DFT results

Task: estimate the WC result for a sheet of AlN.
Answer: electron affinity (EA) 1.70 eV

Task: estimate the PBEsol+D3(BJ) result for wurtzite ZnSe (10-10) (10.5 Å slab).
Answer: electron affinity (EA) 4.01 eV
Experiment gives ZnSe (F-43m) an electron affinity of 4.09 eV (approximate value).

Task: estimate the PW91 result for the (11-20) surface of Zn2SeTe (R3m) (4.2 Å film).
Answer: electron affinity (EA) 3.34 eV

Task: estimate the HSE06@PBE result for PbSnS2 (010) (No. 38) (10.2 Å slab).
Answer: electron affinity (EA) 3.70 eV

Q: What does r²SCAN give for TaSiC2 (11-20) (No. 156) (6.4 Å slab)?
A: The electron affinity (EA) is 3.95 eV.

Task: estimate the rSCAN result for rutile GeO2 (100) (11.1 Å slab).
Answer: electron affinity (EA) 6.22 eV

Task: estimate the HSE result for a sheet of As2Se3 (No. 166) (2-layer-thick film).
Answer: electron affinity (EA) 4.51 eV

Q: What does HSE06@PBE give for a sheet of ordered GaSe0.5S0.5 (No. 164) (4-layer-thick film)?
A: The electron affinity (EA) is 3.81 eV.